DFT results

DFT (PBEsol) predicts that ZrAgGa5 (space group P4/mmm) has a density of states within about 0.2 eV of the Fermi level of 0.377 states/eV per atom.

PET-OMAD-S (machine-learned potential) gives ZrSnTe4 (space group I-4) a formation energy of -0.2 eV/atom.